Computed values

At the r2SCAN meta-GGA level, orthorhombic YScNi2P2 (Pmn21) shows a total magnetic moment per atom of 0.00 Bohr magnetons per atom.